[HSE06-D3(BJ) on r2SCAN+rVV10 geometries] bilayer of MoSiGeN4 (N-Ge-N-Mo-N-Si-N from the bottom) on MoSiGeN4 (N-Si-N-Mo-N-Ge-N from the bottom) in AbBcBbA CbBaBbC stacking, anion positions in capital letters, lowest atomic plane first (remark: not checked against measurements; sensitive to the layer spacing, which this method didn't relax): energy above the AbBcBbA BaAcAaB stacking = 50.27 meV per unit cell
[LDA] bilayer of WSiGeN4 (N-Ge-N-W-N-Si-N from the bottom) on WSiGeN4 (N-Si-N-W-N-Ge-N from the bottom) in AbBcBbA AcCbCcA stacking, anion positions in capital letters, lowest atomic plane first (remark: not checked against measurements): energy above the AbBcBbA BaAcAaB stacking = 64.47 meV per unit cell, perpendicular distance between facing atomic planes of neighbouring layers = 3.523 Å